Within hybrid DFT (HSE06), monoclinic Y₂RhSi₂ (C2/m) is found to have an electronic density of states near the Fermi level (within about 0.4 eV) of 0.471 states/eV per atom.
A substitutional Pd impurity at the Cu site in cubic MgPtCuIn (F-43m) (1 in 8) was studied in DFT (PBEsol), where its electronic density of states near the Fermi level (within about 0.4 eV) equals 0.314 states/eV per atom.
A substitutional Sb impurity at the Te site in monoclinic ZrNbSe₂Te₂ (P2/m) (1 in 8) was studied in r²SCAN+D3(BJ)+SOC, where its electronic density of states near the Fermi level (within about 0.4 eV) equals 0.504 states/eV per atom.
Within DFT (r2SCAN), hexagonal Mn (P6₃/mmc) is found to have an electronic density of states near the Fermi level (within about 0.4 eV) of 1.252 states/eV per atom.
tetragonal Hf₂AlGe₄ (P-4m2) was studied in HISS, where its electronic density of states near the Fermi level (within about 0.4 eV) equals 0.223 states/eV per atom, its Voigt–Reuss–Hill shear modulus equals 64.19 GPa, its VRH-averaged elastic modulus E equals 162.1 GPa, its C11 equals 183.9 GPa, its C12 equals 106.1 GPa and its C13 equals 79.36 GPa.
Sc2CrC2 (C2/m) was studied in DFT (PBEsol), where its electronic density of states near the Fermi level (within about 0.4 eV) equals 0.597 states/eV per atom.
Within r²SCAN+SOC, a neutral Pd-on-Ti antisite defect (site 1 of 2) in hexagonal Ti₂Pt₃Pd₃ (P6₃/mmc) (48-atom cell) is found to have an electronic density of states near the Fermi level (within about 0.4 eV) of 0.487 states/eV per atom.
A neutral V-on-Zr antisite in Zr2VCo3 (R-3m) (24-atom cell) was studied in DFT-LDA, where its electronic density of states near the Fermi level (within about 0.4 eV) equals 1.100 states/eV per atom, its electron spin polarization in an energy window around EF equals 1.23 %, its total spin moment ms of the cell equals 0.881 μB and its maximum local spin moment equals 0.598 μB.
A substitutional Au impurity at the Sn site in hexagonal Ti₅Sn₃ (P6₃/mcm) (1 in 12) was studied in hybrid DFT (HSE06), where its electronic density of states near the Fermi level (within about 0.4 eV) equals 0.495 states/eV per atom.
Within r²SCAN+rVV10, a substitutional Pt impurity at the Ag site in tetragonal Au₅Ag (P4/mmm) (1 in 4) is found to have an electronic density of states near the Fermi level (within about 0.4 eV) of 0.283 states/eV per atom.
Sr2ScZrO6 (C2/m) was studied in HSE12s, where its electronic density of states near the Fermi level (within about 0.4 eV) equals 0.666 states/eV per atom.
orthorhombic VNbO₄ (Pmma) was studied in DFT (r2SCAN), where its electronic density of states near the Fermi level (within about 0.4 eV) equals 0.340 states/eV per atom, its electron spin polarization in an energy window around EF equals 64.17 % and its maximum local spin moment equals 1.248 μB.
Within TM, monoclinic Ti₃W₅ (C2/m) is found to have an electronic density of states near the Fermi level (within about 0.4 eV) of 0.965 states/eV per atom.
A neutral missing Na atom (site 2 of 3) in rhombohedral Na₃HgF₆ (R3) (30-atom cell) was studied in DFT (r2SCAN) (remark: doubtful: the average over energy may be far from the value at the Fermi level itself, and can even change the other way), where its electronic density of states near the Fermi level (within about 0.4 eV) equals 0.572 states/eV per atom.
Within DFT (PBEsol), Co substituting for Pt (site 3 of 3) in Sr2CaPt4Ga3 (C222) (1 in 12) is found to have an electronic density of states near the Fermi level (within about 0.4 eV) of 0.494 states/eV per atom.
Within DFT (PBEsol), a substitutional Pb impurity at the Ga site (site 2 of 3) in orthorhombic Ba₂Pt₃PdGa₄ (C222) (1 in 12) is found to have an electronic density of states near the Fermi level (within about 0.4 eV) of 0.517 states/eV per atom.